Computed values

With MACE-MPA-0 (machine-learned potential), we obtain for monoclinic Sr₂ScSbO₆ in C2/m a shear modulus (VRH average) of 78.14 GPa, a Young's modulus (Voigt–Reuss–Hill average) of 198.2 GPa, a VRH Poisson's ratio of 0.268, a vL (polycrystal) of 6.751 km s⁻¹, a polycrystalline shear wave velocity of 3.799 km s⁻¹ and an elastic-constant Debye temperature TD of 529.4 K.
Calculations on tetragonal ordered In₀.₅Ga₀.₁₂₅Al₀.₃₇₅P in P4̄m2 with DFT-HSE06 yield a theoretical Eg (direct) of 2.318 eV.
Calculations on tetragonal SrMg₂Sn₂ in I4/mmm (+1.2% uniaxial deformation along [110]) with DFT-HSE06 (remark: without LO-TO splitting) yield a highest phonon wavenumber at q = 0 (without LO–TO splitting) of 248 cm-1.
Calculations on Mo2Co5Pt in Amm2 with DFT-r2SCAN yield a ΔHf of 0.04 eV per atom.
With DFT-r2SCAN, we obtain for Sn3NiN in Cmcm a density of states N(E) averaged over approximately EF ± 0.2 eV of 0.349 states/eV per atom.
Calculations on trigonal W₂Si₃C₅ in P3m1 with MACE-MPA-0 (machine-learned potential) yield a bulk elastic modulus of 188 GPa.
With PET-MAD-S 1.6 (machine-learned potential), we obtain for cubic silver(I) hexafluorophosphate in Fm3̄m a cell volume per atom of 16.8 Å³ per atom.
Calculations on trigonal LuIn₂GaN₄ in P3m1 with MS0 yield a harmonic average of the effective mass of holes over crystal directions of 0.607 m₀.
Calculations on wurtzite gallium monoarsenide with RPA@r²SCAN yield a ΔHf of -0.43 eV per atom. When GaAs (F-43m) is measured, the formation enthalpy is -0.369 eV/atom (298 K).
Calculations on monoclinic InGeP in Cm with DFT (LDA) yield a cell volume per atom of 20.0 Å³ per atom.
With AM05, we obtain for trigonal Ga₄NP₂Sb in P3m1 (-1% uniaxial deformation along [11̄00]) a density of states N(E) averaged over approximately EF ± 0.2 eV of 0.122 states/eV per atom.
Calculations on hexagonal MgRh₅ in P6̄2m with DFT-HSE06 yield a bulk elastic modulus of 220 GPa.